Calculated properties

Within HSE, Cs6Tl3Ti3Br17Cl (space group I4mm, no. 107) is found to have a calculated HOMO-LUMO gap of 2.534 eV and a maximum spin magnetic moment on a single atom of 0.904 Bohr magnetons.

The point defect Sc_Ti (site 1 of 3) in HfTi3C2As2 (space group P3m1, no. 156) (substituted fraction x = 1/12) was studied in r²SCAN, where its a-axis length equals 3.290 Å, its c-axis lattice parameter equals 12.03 Å, its average nearest-neighbor distance at the 3-coordinate dopant site equals 2.306 Å and its volume change per atom equals 1.199 %.

CsHO (space group Cmc2_1, no. 36) was studied in HSE, where its G_VRH equals 7.25 GPa, its Young's modulus E in the Hill approximation equals 18.38 GPa, its isotropic Poisson ratio (VRH) equals 0.267, its speed of sound (longitudinal, polycrystalline) equals 2.308 km s⁻¹, its polycrystalline shear wave velocity equals 1.300 km s⁻¹ and its elastic Debye temperature θ_D equals 160.4 K.

Within GGA-PBEsol, KTlCl2 (space group R3m, no. 160) is found to have an E_form of -1.5 eV atom⁻¹.

Within vdW-DF-cx, the (11-20) surface of RbTlI2 (space group R3m) (14.7 Å film) (remark: doubtful: it includes the strain energy of another functional's geometry) is found to have a specific surface energy of 0.2 J/m².

Within MACE-MPA-0 (machine-learned potential), a nanosheet of TiSnSSe3 (space group Pm, no. 6) (thickness 1 layer) (remark: doubtful: it includes the strain energy of another functional's geometry) is found to have an E_form of -0.7 eV atom⁻¹.

HfSb2 (hafnium diantimonide) (space group Pnnm, no. 58) was studied in HSE, where its density of electronic states g(E) within roughly 0.4 eV on either side of the Fermi level equals 0.214 states/eV per atom.

Within SevenNet-0 (machine-learned potential), Y2RhZn6(11-20) (space group P-3m1, no. 164) (d_slab = 8.4 Å) is found to have a specific surface energy of 1.0 J/m².

V substituting for In in L12 Pt3In (space group Pm-3m) (1 in 8) was studied in r2SCAN+SOC, where its density of electronic states g(E) within roughly 0.4 eV on either side of the Fermi level equals 0.596 states/eV per atom.

MgZr2(10-11) (space group C2/m, no. 12) (d_slab = 5.5 Å) was studied in GGA-PBEsol, where its specific surface energy equals 1.4 J/m².

The point defect V_O (q = 0) (site 1 of 2) in NiCr2TiO6 (space group R3, no. 146) (40 atoms/cell) was studied in HSE, where its calculated widest DOS gap near the Fermi level E_F equals 1.481 eV, its calculated HOMO-LUMO gap equals 1.481 eV, its total magnetic moment per cell equals 16 Bohr magnetons and its maximum spin magnetic moment on a single atom equals 2.758 Bohr magnetons.

PrRh2Si2 (space group I4/mmm, no. 139) was studied in r²SCAN, where its net magnetization equals 0.5 Bohr magnetons per atom.